DFT results

r²SCAN run on In3AlP3As [Cm] finished: ΔE_f = -0.46 eV per atom
HSE run on Sn3HfO8 [C2/m], on the lattice of Sn3GeO8 finished: calculated energy gap = 4.68 eV
GGA-PBEsol run on Mg2V2O7 [P-1], -3% biaxial strain in the (010) plane, other dimensions held finished: lowest optical-branch frequency at the BZ center (negative for an imaginary mode) = 75.27 cm^-1, orientationally averaged electronic relative permittivity ε_r,∞ = 4.189, long-wavelength refractive index n_∞ averaged over polarisation directions = 2.047
GGA-PBEsol run on CaZrP2 [R-3m] finished: electron-phonon resistivity at 300 K = 27.3 μΩ-cm
GGA-PBEsol run on Zr2Ti2PbGa [I4mm] finished: elastic stiffness c13 = 91.42 GPa, elastic stiffness c33 = 204.7 GPa, elastic stiffness c44 = 60.04 GPa, max. atomic spin moment m_s = 0.401 μB, Poisson's ratio (Hill) = 0.301, v_L (polycrystal) = 4.739 km s⁻¹
MACE-MPA-0 (machine-learned potential) run on Nb3Co [Pm-3n] finished: average volume per atom = 16.2 Å³/atom
r2SCAN+rVV10 run on Nb2O5 [C2/m], +0.8% uniaxial strain along [100] (remark: doubtful: it relaxed to a cell whose proportions differ from the given one's by over 8%) finished: strain energy per atom = 0.147 meV atom⁻¹, uniaxial stress (tension positive) = 0.359 GPa
BLYP+D3(BJ) run on CaGaH5 [P2_1], +1% biaxial strain in the (001) plane finished: average volume per atom = 10.2 Å³/atom
GGA-PBEsol run on Ta2W2MoN5 [P3m1] finished: density of states within about 0.2 eV of the Fermi energy = 0.409 states/eV per atom, arithmetic mean of the Voigt and Reuss shear moduli = 203.2 GPa, E_VRH = 516.9 GPa, elastic stiffness c11 = 672.7 GPa, elastic stiffness c12 = 188.2 GPa, elastic stiffness c13 = 232.1 GPa
PET-MAD-S 1.6 (machine-learned potential) run on InGa3Sb4 [P-4m2] finished: ΔE_f = -0.22 eV per atom
r²SCAN run on ZrTi3Pb2O4 [Amm2] finished: ΔE_f = -2.08 eV per atom
r²SCAN run on Rb4BeP2 [R-3m] finished: cell length a = 5.824 angstrom, lattice parameter c = 25.91 angstrom, D_calc = 2.703 g/cc, average nearest-neighbor distance = 2.827 angstrom, mean Rb–neighbor distance (4 nearest neighbors) = 3.522 angstrom
HISS run on GaAlTe2Se [Cm] finished: calculated energy gap = 0.93 eV
r²SCAN run on Ni2SnO4 [Fd-3m] (remark: not the ground state) finished: ΔE_f = -1.40 eV per atom
GGA-PBEsol run on NaGaSe2 [I4/mcm] finished: ΔE_f = -0.83 eV per atom
TASK run on Zn4Se3Te [Pmm2], +3.6% shear strain between [100] and [001] finished: calculated energy gap = 2.22 eV